At the r2SCAN+rVV10 level, RuBi2O7 (P21) shows a net magnetization of 0.0 μB/atom.
According to r2SCAN+rVV10, BeAu5VSb3 (C2/m) has a net magnetization of 0.0 μB/atom.
At the r2SCAN level, Co15Mn2Sm2 (R-3m) (remark: 4f moments left out) shows a net magnetization of 1.7 μB/atom.
At the r2SCAN level, SiSeBr2 (Pna21) shows a net magnetization of 0.0 μB/atom.
At the r2SCAN level, PdRu3 (P63/mmc) shows a net magnetization of 0.0 μB/atom.
According to r2SCAN, Pt9Si (P4/m) has a net magnetization of 0.0 μB/atom.
At the r2SCAN+U level, BaHfO2(O2) (P42/mmc) shows a net magnetization of 0.0 μB/atom.
At the r2SCAN level, AlCo3Zr2 (R-3m) shows a net magnetization of 0.0 μB/atom.
At the r2SCAN level, NaTiHF6 (P-1) shows a net magnetization of 0.0 μB/atom.
According to r2SCAN, VNiC (P42/mmc) has a net magnetization of 0.0 μB/atom.
According to r2SCAN+rVV10, Hg2Ag2Sr3P4 (P-3m1) has a net magnetization of 0.0 μB/atom.
According to r2SCAN+rVV10, Sn2CdAs2 (P21) has a net magnetization of 0.0 μB/atom.
At the r2SCAN+rVV10 level, CuAuTa2Se5 (P2/m) shows a net magnetization of 0.0 μB/atom.
At the r2SCAN+rVV10 level, Pd5Te4 (P2/c) shows a net magnetization of 0.0 μB/atom.
At the r2SCAN+rVV10 level, WOSe (P21/m) shows a net magnetization of 0.0 μB/atom.
At the r2SCAN level, BaNa2SiO4 (I-42m) shows a net magnetization of 0.0 μB/atom.
At the r2SCAN+rVV10 level, Nb2S3 (P21/m) shows a net magnetization of 0.0 μB/atom.
At the r2SCAN level, GeSi2O2 (C2) shows a net magnetization of 0.0 μB/atom.
At the r2SCAN+rVV10 level, SnCu2PS4F (I-4) shows a net magnetization of 0.0 μB/atom.
According to HSE06+D3, (C4H4N2)(As4O6)2 (C2/m) has a net magnetization of 0.0 μB/atom.
According to r2SCAN+rVV10, MgSb2SiTe6 (P-1) has a net magnetization of 0.0 μB/atom.
At the r2SCAN+rVV10 level, Hg2ZnS3 (P42/mmc) shows a net magnetization of 0.0 μB/atom.
At the r2SCAN+U level, Fr2BiCu3F11 (Pm) (remark: the magnetic order is undecided) shows a net magnetization of 0.0 μB/atom.
At the r2SCAN level, Hf3AlN5 (Cm) shows a net magnetization of 0.0 μB/atom.